gaseous CH2OMe, name: methoxymethyl radical / ωB97X-D3(BJ) / Hirshfeld fragment charge q(CH₂): 0.02 e / O Hirshfeld charge: -0.15 e / Hirshfeld fragment charge q(CH₃): 0.13 e / Hirshfeld spin density on the CH₂ group: 0.78 / spin population (Hirshfeld) of the oxygen atom: 0.19 / Hirshfeld spin density on the CH₃ group: 0.03
ScNi2In in Fm-3m, (111) top surface, current in that plane and perpendicular to [10-1], single crystal with fully diffuse surfaces / r2SCAN + a Boltzmann size-effect model (remark: not checked against measurements; its bulk resistivity comes from a calculation that missed its lab check) / film resistivity ρ at t = 5 nm, T = 295 K: 27.3 uOhm cm / film resistivity ρ at t = 10 nm, T = 295 K: 20.6 uOhm cm / film resistivity ρ at t = 20 nm, T = 295 K: 17.4 uOhm cm
amorphous indium gallium oxide with an atomic In:Ga ratio of 1:2, In atom (bonded to 5 O; 3.28 Å from the defect) at an O vacancy holding two H (charge 0; as two H on metals; the missing O was bonded to 4 Ga; nearest metals Ga at 1.6 Å, Ga at 2.1 Å, Ga at 2.3 Å, Ga at 2.3 Å and Ga at 3.2 Å) / r2SCAN (remark: such values missed their lab check, which had only other elements; a learned potential made the glass) / nuclear quadrupole interaction constant C_Q(¹¹⁵In): 155 MHz / electric field gradient asymmetry parameter: 0.81
β-Si₃N₄(0001) with a NH₂ coverage of 6.0 nm⁻² and a NH coverage of 6.0 nm⁻², etch step (*N)SiF3 + HCOOH(g) → *NH + SiF3(OCHO)(g) (HCOOH breaking the last Si-N back bond; once the site has reacted with 2 HF), A = 1.50 nm² per surface cell / RPBE//r2SCAN+rVV10 (remark: r2SCAN+rVV10 missed its lab check on barriers) / activation energy from the adsorbed state: 1.04 eV / saddle-point energy relative to the separated reactants: 0.87 eV / activation energy of the reverse reaction, measured from an intermediate: 1.16 eV / overall activation barrier including product desorption (maximum energy increase from any state to a subsequent one): 1.04 eV
Al(C₂H₅)₃ on C₂H₅-covered, Al-terminated RuAl(100) (C₂H₅ coverage 4.7 nm⁻²), lateral cell area: 1.07 nm² / r2SCAN+rVV10//rev-vdW-DF2 (remark: the same calculation in rev-vdW-DF2 missed its lab check on clean surfaces; it binds differently on the clean surface) / coverage-induced change in adsorption energy from the clean surface (positive if weaker): 1.15 eV
otherwise H-covered Si(001)-2×1, band of the umbrella of GeH3 bonded to Si (2 modes per cell) at the reacting site after the step Ge2H6(g) → GeH3* + GeH3* (at the two atoms of one dimer (bare Si and bare Si)), 2.4 nm² cell / r2SCAN+rVV10 (remark: not checked against measurements; this method's intensities are noisy on Si and Ge, and weak ones by twofold or more; the product may have lower forms) / IR intensity per cell with the field normal to the surface: 160 km/mol
Al–CH₃ bond cleavage in adsorbed Al(CH₃), giving Al* + CH₃*, on Al/Rh-terminated RhAl(110) / harmonic transition-state theory on r2SCAN+rVV10//rev-vdW-DF2 (remark: the same calculation in rev-vdW-DF2 missed its lab check on barriers) / base-10 logarithm of the forward reaction rate constant in s⁻¹ at 200 °C: -4.3 / base-10 logarithm of the forward reaction rate constant in s⁻¹ at 300 °C: -1.4 / base-10 logarithm of the forward reaction rate constant in s⁻¹ at 400 °C: 0.6 / log10(k_rev/s⁻¹) at 300 °C, per site at unit coverages: 7.6
Mn impurity at the hcp Ru (11-21)[1-100] symmetric tilt GB, solute coverage 1.19 atoms/nm² / PBEsol (remark: the same calculation in r2SCAN missed its lab check) / most negative segregation energy among the sites, from the most stable site in bulk Ru (negative = attractive): -0.24 eV
Ge(100)-(2×1), with one F on each dimer atom, etch step (*Ge)GeF3 + HF(g) → *GeH + GeF4(g) (HF breaking the last Ge-Ge back bond; once the site has reacted with 2 F2), 1.28 nm² cell / transition-state theory on r2SCAN+rVV10 (remark: this method missed its lab check on barriers; a higher saddle may lie on the way) / base-10 logarithm of the reaction rate in s⁻¹ per unoccupied site, starting from the gaseous reactant at 1 Torr and 250 °C: -9.0 / base-10 logarithm of the reaction rate in s⁻¹ per unoccupied site, starting from the gaseous reactant at 1 Torr and 600 °C: -4.2 / log10 of the rate constant in s⁻¹ for reaction from the adsorbed state at 25 °C: -18.1 / log10 of the rate constant in s⁻¹ for reaction from the adsorbed state at 250 °C: -4.9 / log10 of the rate constant in s⁻¹ for reaction from the adsorbed state at 600 °C: 2.2
amorphous In-Ga oxide (In:Ga = 1:1), O atom (neighbours Ga at 1.91 Å (which has 5 O), In at 2.10 Å (4 O), In at 2.22 Å (6 O), In at 2.31 Å (6 O); 3.32 Å from the defect) at an O vacancy (charge +1; the missing O was bonded to 1 In and 2 Ga; nearest metals Ga at 1.7 Å, In at 1.9 Å, Ga at 2.6 Å, Ga at 3.3 Å and In at 3.4 Å) / r2SCAN (remark: not checked against measurements; a learned potential made the glass; this form is never the stable one in HSE06) / ¹⁷O isotropic hyperfine coupling constant: -23.0 MHz / ¹⁷O hyperfine coupling Axx (smallest-magnitude principal value): -12.5 MHz / principal ¹⁷O HFCC (middle in magnitude): -12.6 MHz / largest-magnitude principal value of the ¹⁷O hyperfine tensor: -43.8 MHz
a free-standing (100) film of 6 cation layers cut from monoclinic (P21/c) ZrO2, with 2 HCl taken up on each face per 28 Å² cell / r2SCAN+rVV10 (remark: not checked against measurements) / cation interlayer relaxation Δd_1,2 vs. bulk (counted from the surface inward, top and bottom averaged): -0.6 % / cation interlayer relaxation Δd_2,3 vs. bulk (counted from the surface inward, top and bottom averaged): -0.1 % / cation interlayer relaxation Δd_3,4 vs. bulk (counted from the surface inward, top and bottom averaged): 0.0 %
the aqueous cleavage of the Si-Ge bond of SiF3-GeH3 (a cluster model of SiGe) by HF, 3 further explicit waters, etchant at 1 mol/L, associative path / ωB97M-V/SMD//B3LYP-D4 (remark: this method missed its lab check) / Eel(reactant complex) − Eel(separated reactants): -19.8 kJ mol⁻¹ / electronic energy of the first transition structure (Si–F formation accompanied by 2 H transfers) measured from the reactants at infinite separation: -17.2 kJ mol⁻¹ / first-intermediate (adduct) electronic energy relative to the free reactants: -50.4 kJ mol⁻¹ / second-step (Si–Ge bond scission) transition-state electronic energy relative to the reactants at infinite separation: 42.6 kJ mol⁻¹ / INT2 electronic energy relative to infinitely separated reactants (bond broken, new substituent on the central atom): 34.7 kJ mol⁻¹ / electronic energy of the third transition state relative to the separated reactants (Si-O forms and 2 H transfers): 39.2 kJ/mol
AlCl3 adsorbed on fluorinated hexagonal La2O3(0001), with 15.0 F per nm², not dissociated, surface concentration 0.83E14 cm-2 / rev-vdW-DF2//r2SCAN+rVV10 (remark: not checked against measurements; one of several forms of this termination; the surface is metastable, as it has a lower form; a bond of the surface opens) / adsorption energy using one-half the total energy of free Al₂Cl₆ as the zero: -1.47 eV
hydrogenated a-C containing 36 atom % H (C₉₆H₅₄ supercell), reaction C=C + HF → C(F)-CH of one molecule with one C=C bond, at one 1.37 Å bond picked for a low product, with the attacked C bonded to 1 H and 2 C, and the double bond's other C to 3 C at angles of 108° and 127° to the bond / rev-vdW-DF2 on r2SCAN+rVV10 geometries (remark: barely checked against measurements; the glass is a bond-switching model; probably about 0.2 eV too low, to judge by coupled cluster on molecules) / relative TS energy ΔETS (w.r.t. the gas-phase reactant and guest-free glass): 1.98 eV / reaction barrier measured from the molecule's most stable state beside the bond: 2.32 eV
crystalline Si₃Ge (P-4m2) with 7.5×10²⁰ cm⁻³ of Al impurities at 2.08% Si-site occupancy, ordered alloy, periodic array of neutral dopants, site beside 2 Si and 2 Ge, at the undoped r2SCAN lattice, site symmetry mm2, no spin-orbit coupling / LAK on r2SCAN geometries (remark: not checked against measurements; another form is close in energy, and other methods may prefer it) / number of mobile holes per impurity atom: 1
the (10-15)[1-210] symmetric tilt grain boundary in hcp Zr / PBEsol + Landauer transport (remark: the same calculation in r2SCAN missed its lab check) / Sharvin-corrected specific resistance: 2.27 fΩ m² / 1 − T̄ (T̄ = mean electron transmission probability): 58.8 % / specific Landauer conductance (per unit area): 0.2596 ×10¹⁵ S/m²